When gaseous TiClI⁻ (quartet, anion of: chloroiodotitanium) is calculated with ωB97X-D3(BJ) (remark: a ground state's spin is unsure), the zero-point energy is 0.036 eV.

When gaseous SnBrI3⁻ (doublet, anion of: bromotriiodotin) is calculated with ωB97X-D3(BJ), the zero-point energy is 0.055 eV, the min. harmonic vib. freq. is 7 cm⁻¹ and the highest harmonic vibrational frequency is 231 cm⁻¹.

We ran ωB97X-D3(BJ) on gaseous IrO2(OH) (name: hydroxodioxoiridium) and found that its zero-point energy is 0.561 eV, its min. harmonic vib. freq. is 233 cm⁻¹ and its highest harmonic vibrational frequency is 3804 cm⁻¹.

We ran ωB97X-D3(BJ) on gaseous SCl3⁻ (singlet, anion of: sulfur trichloride) and found that its zero-point energy is 0.094 eV.

We ran ωB97X-D3(BJ) on gaseous N2H2 (name: diazene) and found that its zero-point energy is 0.784 eV.

We ran ωB97X-D3(BJ) on gaseous CF2ClCF2Cl⁺ (doublet, much stretched, cation of: 1,2-dichlorotetrafluoroethane) (remark: DFT may falsely share the charge between the ion's pieces) and found that its zero-point energy is 0.677 eV, its min. harmonic vib. freq. is 37 cm⁻¹ and its highest harmonic vibrational frequency is 1411 cm⁻¹.

We ran ωB97X-D3(BJ) on gaseous InMe2I (name: iododimethylindium) and found that its zero-point energy is 1.964 eV.

We ran ωB97X-D3(BJ) on gaseous ReO2(OH) (name: hydroxodioxorhenium) and found that its zero-point energy is 0.528 eV, its min. harmonic vib. freq. is 140 cm⁻¹ and its highest harmonic vibrational frequency is 3908 cm⁻¹.

We ran ωB97X-D3(BJ) on gaseous SiH3(NEtMe) (name: (ethylmethylamino)silane) and found that its zero-point energy is 3.723 eV.

When gaseous Ge(OH)(hfac)⁻ (doublet, anion of: (hexafluoroacetylacetonato)(hydroxo)germanium) is calculated with ωB97X-D3(BJ), the zero-point energy is 2.145 eV.

When gaseous BMe2(CH2tBu) (name: dimethyl(neopentyl)borane) is calculated with ωB97X-D3(BJ), the zero-point energy is 6.208 eV.

We ran ωB97X-D3(BJ) on gaseous SeBr(NH2)⁻ (doublet, in loosely held pieces, anion of: amidobromoselenium) and found that its zero-point energy is 0.693 eV, its min. harmonic vib. freq. is 55 cm⁻¹ and its highest harmonic vibrational frequency is 3675 cm⁻¹.

We ran ωB97X-D3(BJ) on gaseous MnBr(CO)5 (name: bromopentacarbonylmanganese) and found that its zero-point energy is 1.212 eV.

We ran ωB97X-D3(BJ) on gaseous PCl2(OiPr)⁻ (doublet, anion of: dichloro(isopropoxy)phosphine) and found that its zero-point energy is 2.749 eV.

When gaseous GeMeI⁺ (doublet, cation of: iodo(methyl)germanium) is calculated with ωB97X-D3(BJ), the zero-point energy is 0.995 eV, the min. harmonic vib. freq. is 83 cm⁻¹ and the highest harmonic vibrational frequency is 3204 cm⁻¹.

We ran ωB97X-D3(BJ) on gaseous TeH(tBu) (name: (tert-butyl)hydridotellurium) and found that its zero-point energy is 3.510 eV.

We ran ωB97X-D3(BJ) on gaseous SiF(NCO)⁺ (doublet, cation of: fluoro(isocyanato)silicon) and found that its zero-point energy is 0.460 eV, its min. harmonic vib. freq. is 95 cm⁻¹ and its highest harmonic vibrational frequency is 2413 cm⁻¹.

When gaseous Ge(tBu)Cl3⁻ (doublet, anion of: (tert-butyl)trichlorogermane) is calculated with ωB97X-D3(BJ), the zero-point energy is 3.403 eV.

We ran ωB97X-D3(BJ) on gaseous MoCpH⁺ (quartet, cation of: (cyclopentadienyl)hydridomolybdenum) and found that its zero-point energy is 2.472 eV.

When gaseous WCl5(OMe2)⁺ (singlet, cation of: pentachloro(dimethyl ether)tungsten) is calculated with ωB97X-D3(BJ), the zero-point energy is 2.475 eV.

When gaseous CrO⁻ (sextet, anion of: chromium monoxide) is calculated with ωB97X-D3(BJ) (remark: a ground state's spin is unsure), the zero-point energy is 0.052 eV and the harmonic frequency ω_e is 845 cm⁻¹.

When gaseous LuBr3⁺ (doublet, cation of: lutetium tribromide) is calculated with ωB97X-D3(BJ), the zero-point energy is 0.058 eV.

When gaseous CHF2⁺ (singlet, cation of: difluoromethyl radical) is calculated with ωB97X-D3(BJ), the zero-point energy is 0.577 eV.

We ran ωB97X-D3(BJ) on gaseous AlCl(NEtMe)⁻ (singlet, anion of: chloro(ethylmethylamido)aluminium) and found that its zero-point energy is 3.028 eV.